Computed values

[PET-MAD-S 1.6 (machine-learned potential)] lithium gold oxide LiAuO (Fddd), under 20 GPa pressure: volume = 10.8 Å³/atom
[DFT-PBE] scandium aluminum phosphide ScAlP2 (P3m1) (remark: without LO-TO splitting): highest zone-center phonon = 380 cm-1
[MACE-MPA-0 (machine-learned potential)] As7In8P (I-42m), under biaxial strain of +1.5% in the (110) plane: energy relative to the unstrained cell = 3.921 meV/atom, mean in-plane stress, positive in tension = 1.415 GPa
[DFT-PBE] Hf4S7Se (R3m): volume = 23.8 Å³/atom